Simulation summary

Compound	Space group	Method	Result
CaYMg2	#123	DFT-r2SCAN	⟨V_Bader⟩(Ca) 17.3 Å3; ⟨V_Bader⟩(Y) 25.9 Å3; ⟨V_Bader⟩(Mg) 36.9 Å3
C12H12HgI2N2	P-1	r2SCAN+rVV10	volume per atom 12.3 Å^3/atom